According to HSE06 on r2SCAN geometries, a Zn atom (neighbours O at 1.87, 1.94, 2.00 and 2.10 Å; nearest metal Zn at 2.83 Å; 3.14 Å from the defect) at interstitial H (charge 0; as H on metal; nearest metals Zn at 1.7 Å, Zn at 2.0 Å, Zn at 2.0 Å, Zn at 2.7 Å and Zn at 3.1 Å) in amorphous In-Zn oxide (In:Zn = 1:3) (remark: a learned potential made the glass; the structure isn't a minimum in HSE06; the isotropic part lacks core polarization; this form is never the stable one in HSE06) has an a_iso(⁶⁷Zn) of -5.7 MHz, a smallest-magnitude principal value of the ⁶⁷Zn hyperfine tensor of -5.1 MHz, a principal ⁶⁷Zn HFCC (middle in magnitude) of -5.7 MHz and a ⁶⁷Zn hyperfine tensor eigenvalue of greatest magnitude of -6.2 MHz. According to r2SCAN+rVV10, the etch step *NbBr + *Br → NbBr2(g) (the Nb is an adatom, and takes Br from the terrace) on Nb(110) with a terrace Br coverage of 3.3 nm⁻² (surface area of 1.23 nm² per cell) has a Nb-Br separation at the saddle point (bond formed in the reaction) of 3.58 Å, a Nb–Br separation at the saddle point (shortest of 3 bonds broken in the reaction) of 2.68 Å, a length of the longest of 3 scissile Nb-Br bonds in the transition-state geometry of 3.00 Å and a lower bound for the TS imaginary mode (magnitude) of 39 cm-1.